Formula	Theory	Remark	Thermochemical threshold energy at 0 K [eV]
the gas-phase dissociative electron attachment e⁻ + IrH(CO) → Ir(CO)⁻ + H	r²SCAN-D4//ωB97X-D3(BJ)	not checked against measurements	1.52